A surface F atom (bonded to Si of the adsorbate; 1.3 Å above the adsorbate-free surface's top heavy atom) beside reacted SiH2I2 (split into FH2ISi (with F from the slab, with no bond to the surface) and I (on Ti)) on fluorinated anatase TiO2(101), with 5.2 terminal F and 5.2 bridging F per nm² (coverage 0.86 per nm²) was studied in HSE06 ΔSCF on r2SCAN+rVV10 geometries (remark: its lab check passed, but had no case like this; other products may be lower), where its BE(F 1s) relative to E_vac of the surface prior to adsorption (single-line experimental calibration) equals 692.16 eV.

An F atom (bonded to Ge of the surface; accepting an H bond from O) of reacted XeF2 (split into Xe (with no bond to the surface), F (on Ge) and F (on Si)) on dimerized (100) face of Si0.5Ge0.5, each dimer carrying OH on its silicon atom and H on its germanium atom, with the OH groups zigzagging from side to side along the row (adsorbed at a surface density of 0.82 × 10¹⁴ per cm²) was studied in r2SCAN ΔSCF on r2SCAN+rVV10 geometries (remark: its lab check passed, but had no case like this; one random arrangement of the alloy; other products may be lower), where its BE(F 1s) relative to E_vac of the surface prior to adsorption (single-line experimental calibration) equals 688.94 eV.

Within HSE06 ΔSCF on r2SCAN+rVV10 geometries, an F atom (in F5W; bonded to W; accepting an H bond from N, accepting an H bond from O; one of 4 alike) of reacted WF6 (split into F5H2NW (with NH2 from the slab, on Hf and O) and F (on Hf)) on aminated m-HfO2(001) (3.8 μ-NH2 nm⁻², 3.8 μ-OH nm⁻²) (adsorbed at a surface density of 0.95 × 10¹⁴ per cm²) (remark: its lab check passed, but had no case like this; the surface is metastable, as it has a lower form; other products may be lower) is found to have a BE(F 1s) relative to E_vac of the surface prior to adsorption (single-line experimental calibration) of 689.76 eV.

An F atom (bonded to Mo; one of 5 alike) of intact adsorbed MoF6 on (0001)-oriented β-Si3N4 with surface concentrations of 6.0 × 10¹⁴ OH/cm² and 6.0 × 10¹⁴ NH/cm² (adsorbed at a surface density of 0.67 × 10¹⁴ per cm²) was studied in PBEsol ΔSCF on r2SCAN+rVV10 geometries (remark: its lab check passed, but had no case like this; the surface is metastable, as it has a lower form; a bond of the surface opens; less sure, as electrons probably drifted into a level that the hole pulls down), where its BE(F 1s) relative to E_vac of the surface prior to adsorption (single-line experimental calibration) equals 690.04 eV.

Within PBEsol ΔSCF on HSE06 geometries, an added F atom (bonded to 1 Si at 1.75 Å; 0.6 Å into the amorphous SiO2 from the interface at the Si face (0001) of 4H-SiC) at an O vacancy with added F (charge -1; 0.8 Å into the amorphous SiO2 from the interface at the Si face (0001) of 4H-SiC) in a stack of SiO2 on polar 4H-SiC surfaces (remark: atoms' shifts narrowly missed their lab check; one small model of the interface; the passivant doesn't stay bonded at the defect) is found to have a F 1s BE (vs. 4H-SiC VBM, calibrated to one measured line) of 683.09 eV.

An F atom (bonded to 4 La of the surface) of reacted MoF6 (split into F5MoO (with O from the slab, on La) and F (on La)) on bare h-La2O3(0001) (adsorbed at a surface density of 0.83 × 10¹⁴ per cm²) was studied in HSE06 ΔSCF on r2SCAN+rVV10 geometries (remark: its lab check passed, but had no case like this; other products may be lower; a little less sure, as it converged slowly), where its BE(F 1s) relative to E_vac of the surface prior to adsorption (single-line experimental calibration) equals 689.19 eV.

Within r2SCAN ΔSCF on r2SCAN+rVV10 geometries, a surface F atom (bonded to C of the adsorbate; 1.7 Å above the adsorbate-free surface's top heavy atom) beside reacted CH2 (turned into CH2F (with F from the slab, on Al)) on fluorinated α-Al2O3(0001), with 15.3 bridging F per nm² (coverage 0.73 per nm²) (remark: its lab check passed, but had no case like this; other products may be lower) is found to have a BE(F 1s) relative to E_vac of the surface prior to adsorption (single-line experimental calibration) of 691.63 eV.

A surface F atom (bonded to H and Al; level with the adsorbate-free surface's top heavy atom) beside intact adsorbed HF on AlN(0001), with three F for every four top Al atoms (coverage 1.00 per nm²) was studied in r2SCAN ΔSCF on r2SCAN+rVV10 geometries (remark: its lab check passed, but had no case like this; the slab has an unscreened polarization field; partly dissociated, with a bond stretched by over 18%; the slab's own field lowers the top's lines by roughly 0.55 eV against the substrate's; a bond of the surface opens), where its BE(F 1s) relative to E_vac of the surface prior to adsorption (single-line experimental calibration) equals 693.14 eV.